| Crystal | Space group | System | Theory | Remark | Result | experimental value |
|---|---|---|---|---|---|---|
| monoclinic ordered Al$_{0.5}$In$_{0.5}$Te | #8 | - | PBEsol | - | mass per unit volume 6.042 g/cm3; mean NN distance 2.920 Å; mean nearest-neighbour (NN) distance of aluminum for a coordination number of 6 2.819 Å | - |
| monoclinic Li$_2$Pb$_2$S$_3$ (lithium lead sulfide) | #12 | - | HSE06 | - | mass per unit volume 5.360 g/cm3; mean NN distance 2.495 Å; cell length a 13.44 Å; length of lattice vector b 4.160 Å; c 6.595 Å; cell angle beta (conventional cell) 118.2 degrees | - |
| Ba2Te2Se3S | Fmm2 | - | r²SCAN | - | mass per unit volume 5.337 g/cm3; mean NN distance 2.898 Å; cell length a 10.66 Å; length of lattice vector b 10.79 Å; c 8.645 Å; mean nearest-neighbour (NN) distance of selenium for a coordination number of 2 2.784 Å | - |
| Mn3VSe8 | P-3m1 | - | r2SCAN+rVV10 | - | mass per unit volume 5.628 g/cm3; mean NN distance 2.485 Å; cell length a 7.088 Å; c 5.748 Å; mean nearest-neighbour (NN) distance of manganese for a coordination number of 6 2.485 Å; mean nearest-neighbour (NN) distance of vanadium for a coordination number of 6 2.499 Å | - |
| hexagonal Cd$_2$MnSe$_3$ (cadmium manganese selenide) | #186 | - | r²SCAN | not the ground state | mass per unit volume 5.149 g/cm3; mean NN distance 2.602 Å; cell length a 4.290 Å; c 20.91 Å; ⟨d⟩ from the Se site to its 4 NNs 2.624 Å | - |
| V4LiCuC2 | P-6m2 | - | r²SCAN | - | mass per unit volume 5.114 g/cm3; mean NN distance 2.184 Å; cell length a 2.871 Å; c 13.56 Å; ⟨d⟩ from the Li site to its 12 NNs 2.934 Å | - |
| monoclinic MgBi$_2$F$_8$ (magnesium bismuth fluoride) | #12 | - | r2SCAN+D3(BJ) | - | mass per unit volume 6.365 g/cm3; mean NN distance 2.057 Å; cell length a 9.716 Å; length of lattice vector b 7.229 Å; c 4.694 Å; cell angle beta (conventional cell) 109.9 degrees | - |
| ScGa4N5 | I-4m2 | - | r²SCAN | - | mass per unit volume 5.436 g/cm3; mean NN distance 1.974 Å; cell length a 3.239 Å; c 22.93 Å; ⟨d⟩ from the Ga site to its 4 NNs 1.964 Å | - |
| hexagonal B$_2$Ba$_3$Hf$_3$O$_{12}$ | #189 | - | r²SCAN | - | mass per unit volume 6.758 g/cm3; mean NN distance 1.875 Å; cell length a 9.019 Å; c 4.049 Å; ⟨d⟩ from the Hf site to its 6 NNs 2.086 Å | - |
| PtMn | P4/mmm | -0.8% uniaxial strain along [001] | r²SCAN | - | mass per unit volume 14.07 g/cm3; mean NN distance 2.713 Å; shortest Pt–neighbor distance in the first coordination shell 2.713 Å; maximum first-shell bond length around platinum 2.850 Å; average transverse strain 0.336 % | - |
| orthorhombic B$_2$NP | #31 | - | r²SCAN | - | mass per unit volume 3.193 g/cm3; mean NN distance 1.681 Å; cell length a 2.881 Å; length of lattice vector b 5.066 Å; c 4.744 Å; first-shell ⟨d⟩ at the B site 1.680 Å | - |
| tetragonal ordered Hf$_{0.5}$Zr$_{0.5}$RhAs | #115 | - | HSE06 | - | mass per unit volume 9.435 g/cm3; mean NN distance 2.614 Å; cell length a 4.270 Å; c 6.038 Å; ⟨d⟩ from the Rh site to its 8 NNs 2.615 Å | - |
| Li3Tl2Br5 | C2/m | - | r²SCAN | - | mass per unit volume 4.949 g/cm3; mean NN distance 2.704 Å; cell length a 14.63 Å; length of lattice vector b 4.218 Å; cell angle beta (conventional cell) 117.4 degrees; mean nearest-neighbour (NN) distance of lithium for a coordination number of 5 2.751 Å | - |
| Au | Fm-3m | +1% uniaxial strain along [110] | r²SCAN | - | mass per unit volume 18.62 g/cm3; mean NN distance 2.912 Å; shortest Au–neighbor distance in the first coordination shell 2.912 Å; maximum first-shell bond length around gold 2.945 Å; average transverse strain -0.423 % | unstrained Au (fcc, Fm-3m): density = 19.32 g/cm³ (273 K) |
| cubic NiGaAs (nickel gallium arsenide) | #216 | - | r²SCAN | - | mass per unit volume 7.364 g/cm3; mean NN distance 2.460 Å; cell length a 5.682 Å; ⟨d⟩ from the Ga site to its 4 NNs 2.460 Å | - |
| monoclinic Sr$_3$Mg$_2$As$_4$ (strontium magnesium arsenide) | #12 | - | r²SCAN | - | mass per unit volume 4.242 g/cm3; mean NN distance 2.788 Å; cell length a 16.37 Å; length of lattice vector b 4.435 Å; c 7.105 Å; cell angle beta (conventional cell) 112.0 degrees | - |
| orthorhombic Ba$_2$ScAlO$_5$ (barium scandium aluminum oxide) | #74 | - | r²SCAN | - | mass per unit volume 5.292 g/cm3; mean NN distance 2.077 Å; cell length a 5.830 Å; length of lattice vector b 15.16 Å; c 6.057 Å; ⟨d⟩ from the Sc site to its 6 NNs 2.156 Å | - |
| monoclinic Ag$_2$PbS$_2$Se$_2$Sn | #5 | - | r²SCAN | - | mass per unit volume 6.053 g/cm3; mean NN distance 2.526 Å; cell length a 10.77 Å; length of lattice vector b 7.283 Å; c 6.939 Å; cell angle beta (conventional cell) 129.7 degrees | - |
| trigonal Mo$_2$S$_5$SeTi | #156 | - | r2SCAN+D3(BJ) | - | mass per unit volume 4.762 g/cm3; mean NN distance 2.423 Å; cell length a 3.242 Å; c 18.35 Å; ⟨d⟩ from the Ti site to its 6 NNs 2.408 Å | - |
| V6SnGe | Pm-3 | - | r²SCAN | - | mass per unit volume 7.287 g/cm3; mean NN distance 2.404 Å; cell length a 4.838 Å; mean nearest-neighbour (NN) distance of tin for a coordination number of 12 2.731 Å; mean nearest-neighbour (NN) distance of germanium for a coordination number of 12 2.679 Å | - |
| monoclinic ordered In$_{0.5}$Al$_{0.5}$N | #8 | - | r²SCAN | - | mass per unit volume 5.495 g/cm3; mean NN distance 1.958 Å; cell length a 12.12 Å; length of lattice vector b 3.306 Å; c 5.783 Å; cell angle beta (conventional cell) 117.7 degrees | - |
| tetragonal GeTe$_4$Zn$_2$ | #82 | - | HSE06 | - | mass per unit volume 5.562 g/cm3; mean NN distance 2.626 Å; cell length a 5.960 Å; c 12.00 Å; ⟨d⟩ from the Zn site to its 4 NNs 2.676 Å | - |
| hexagonal FrInTe$_2$ (francium indium telluride) | #194 | - | HSE06 | - | mass per unit volume 6.399 g/cm3; mean NN distance 3.235 Å; cell length a 4.445 Å; c 17.99 Å; ⟨d⟩ from the In site to its 6 NNs 3.022 Å | - |
| orthorhombic germanium(IV) sulfide | #58 | - | r²SCAN | - | mass per unit volume 3.407 g/cm3; mean NN distance 2.292 Å; cell length a 5.103 Å; length of lattice vector b 6.580 Å; c 3.969 Å; ⟨d⟩ from the Ge site to its 6 NNs 2.737 Å | GeS2 (phase not stated): density = 2.94 g/cm³ (287 K) |
| rhombohedral BeHgS$_2$ (beryllium mercury sulfide) | #160 | - | r²SCAN | - | mass per unit volume 5.787 g/cm3; mean NN distance 2.201 Å; cell length a 3.750 Å; c 19.34 Å; ⟨d⟩ from the Be site to its 5 NNs 2.511 Å | - |
| rhombohedral ordered AlAs$_{0.2}$Sb$_{0.8}$ | #160 | - | r²SCAN | - | mass per unit volume 4.116 g/cm3; mean NN distance 2.607 Å; cell length a 4.299 Å; ⟨d⟩ from the Al site to its 4 NNs 2.634 Å | - |
| orthorhombic YInSe$_2$ (yttrium indium selenide) | #38 | - | PBEsol | - | mass per unit volume 6.440 g/cm3; mean NN distance 2.783 Å; cell length a 4.237 Å; length of lattice vector b 3.986 Å; c 11.04 Å; ⟨d⟩ from the Y site to its 9 NNs 3.047 Å | - |
| monoclinic LuS$_2$ (lutetium sulfide) | #12 | - | r²SCAN | - | mass per unit volume 6.125 g/cm3; mean NN distance 2.473 Å; cell length a 8.732 Å; length of lattice vector b 4.144 Å; c 7.196 Å; cell angle beta (conventional cell) 95.38 degrees | - |
| K2CsSbO4 | I-4 | - | r²SCAN | - | mass per unit volume 3.666 g/cm3; mean NN distance 2.238 Å; cell length a 7.073 Å; c 7.187 Å; ⟨d⟩ from the Cs site to its 4 NNs 2.942 Å | - |
| Ag2AlGaSSe3 | P1 | - | r²SCAN | - | mass per unit volume 5.074 g/cm3; mean NN distance 2.388 Å; cell length a 5.884 Å; length of lattice vector b 6.000 Å; c 6.820 Å; ⟨d⟩ from the Al site to its 4 NNs 2.365 Å | - |
| Cd7S2Se2Te3 | R3m | - | r²SCAN | - | mass per unit volume 5.425 g/cm3; mean NN distance 2.656 Å; cell length a 4.413 Å; c 75.77 Å; ⟨d⟩ from the Cd site to its 4 NNs 2.708 Å | - |
| orthorhombic Se$_2$TeZn$_3$ | #25 | - | PBEsol | - | mass per unit volume 5.524 g/cm3; mean NN distance 2.476 Å; cell length a 4.092 Å; length of lattice vector b 12.28 Å; c 5.761 Å; ⟨d⟩ from the Zn site to its 4 NNs 2.505 Å | - |